DFT results

Crystal & Space group & System & Functional & Remark & Theoretical band-gap energy [eV] \\
\hline
CuAg$_{3}$Cd$_{2}$Ge$_{2}$S$_{2}$Te$_{6}$ & P1 & at 8 GPa & HSE & - & 1.3 \\
ScTiP$_{2}$ (scandium titanium phosphide) & R$\bar{3}$m & on the lattice of ScHfP2 & HSE & - & 0.0 \\
Ca$_{5}$MgSe$_{6}$ (calcium magnesium selenide) & P$\bar{6}$2m & - & B3LYP & - & 3.6 \\
La2CdZnP2O2 & P-4m2 & on the lattice of La2CdZnAs2O2 & sX-LDA & - & 1.6 \\
Ag2InAlSSe3 & P1 & - & PBE0 & - & 2.4 \\
Y$_{2}$NiPdAs$_{2}$ (yttrium nickel palladium arsenide) & Pmc2$_{1}$ & - & HSEsol & - & 0.0 \\
SnSb$_{6}$Te$_{10}$ & R$\bar{3}$m & - & SG4 & doubtful: the gap is so narrow that the bands may be crossed or inverted & 0.1 \\
Sc$_{3}$Ag$_{3}$Te$_{2}$Se$_{4}$ & C2/m & +3.38% shear strain between [001] and [010] & HSE & - & 1.2 \\
C$_{2}$Cl$_{4}$N$_{3}$P & Cmcm & at 2 GPa & DD-PBE0 & - & 5.9 \\
HgSnAs2 & Cm & - & HSEsol & - & 0.0 \\
Cr-Ru compound CrRu$_{3}$ & Pm$\bar{3}$m & +2.4% uniaxial strain along [001], other dimensions held & BEEF-vdW & - & 0.0 \\
CuBiSb (copper bismuth antimonide) & I4mm & - & rVV10 & - & 0.0 \\
Zr2PdSi2 & Immm & - & r2SCAN+rVV10 & - & 0.0 \\
Ca$_{3}$SnNb$_{2}$O$_{9}$ (calcium tin niobium oxide) & P$\bar{3}$m1 & - & optB86b-vdW & - & 0.0 \\
NbW$_{3}$Ni$_{4}$Ge$_{4}$ (niobium tungsten nickel germanide) & Pm & +1.5% biaxial strain in the (001) plane, other dimensions held & HSE & - & 0.0 \\
ordered Sn$_{0.75}$Si$_{0.75}$Ge$_{0.5}$C & P3m1 & at 3 GPa & HSE & - & 0.0 \\